- RbYS2(10-14) [R-3m] with an In4Te3(100) [Pnnm] overlayer: r²SCAN+rVV10 with HSE06 band edges VBM of In4Te3 relative to RbYS2 2.22 eV, CBM of In4Te3 relative to RbYS2 -0.53 eV